Computed values

Compound	System	Functional	Remark	Classical electron-capture energy barrier from the crossing of the configuration-coordinate curves, initial charge -2 [eV]	Activation barrier for capture of an electron at charge -2, Marcus model [eV]
m-hafnium oxide	Ba_Hf–H_i, net magnetization 1 μB (q = -2), 0 μB (q = -3)	HSE06	one charge is never the lowest (negative U); such barriers missed their lab check, and real ones can be far lower	0.16	0.34